DFT results

r2SCAN+U gives CoOsF6 [P-1] a magnetization M of 0.00 Bohr magnetons per atom. DFT (PBEsol) gives Li4CuCl5 [C2/m] a computed minimum direct band gap of 2.80 eV.